First-principles data

Calculations on ZnSiN2 (P-6m2) with r2SCAN+D3(BJ) yield a D(E) averaged from about 0.2 eV below to about 0.2 eV above E<sub>F</sub> of 0.255 states/eV per atom and a mean magnitude of the group velocity on the Fermi surface of 5.173 10⁵ m/s.

With PBEsol, we obtain for Sn<sub>2</sub>Ag<sub>3</sub>Li<sub>3</sub> (#25) (biaxially strained by -1% in the (001) plane) a D(E) averaged from about 0.2 eV below to about 0.2 eV above E<sub>F</sub> of 0.257 states/eV per atom, a strain energy E<sub>s</sub> of 1.261 meV/atom and an average in-plane normal stress (+ tensile, − compressive) of -1.039 GPa.

With r²SCAN, we obtain for a 2D sheet of WTaSe<sub>4</sub> (uniaxial ε = +4.8% along the shortest lattice translation) a D(E) averaged from about 0.2 eV below to about 0.2 eV above E<sub>F</sub> of 0.408 states/eV per atom.

With revPBE, we obtain for Al<sub>2</sub>Pt (#164) a D(E) averaged from about 0.2 eV below to about 0.2 eV above E<sub>F</sub> of 0.357 states/eV per atom.

With PBEsol, we obtain for Mg<sub>2</sub>Li (#194) (remark: doubtful) a D(E) averaged from about 0.2 eV below to about 0.2 eV above E<sub>F</sub> of 0.382 states/eV per atom.

Calculations on GaMn<sub>2</sub>CrN (#123) with r²SCAN (remark: doubtful) yield a D(E) averaged from about 0.2 eV below to about 0.2 eV above E<sub>F</sub> of 0.554 states/eV per atom, a near-E<sub>F</sub> spin polarization of -7.78 % and a highest spin magnetic moment among all atomic sites of 2.706 μ_B.

With PBEsol, we obtain for Au3CuNi2Sn2 (Amm2) (-3.6% uniaxial strain along [100], other dimensions held) a D(E) averaged from about 0.2 eV below to about 0.2 eV above E<sub>F</sub> of 0.465 states/eV per atom, a strain energy E<sub>s</sub> of 14.71 meV/atom and a stress along the uniaxial loading direction (positive for tension) of -8.442 GPa.

Calculations on Cu<sub>2</sub>Ni<sub>3</sub>Co<sub>3</sub> (#25) (+2% (100) biaxial strain, out-of-plane dimension fixed) with PBEsol yield a D(E) averaged from about 0.2 eV below to about 0.2 eV above E<sub>F</sub> of 1.133 states/eV per atom, a near-E<sub>F</sub> spin polarization of -69.28 %, a highest spin magnetic moment among all atomic sites of 1.694 μ_B and an average in-plane normal stress (+ tensile, − compressive) of 8.843 GPa.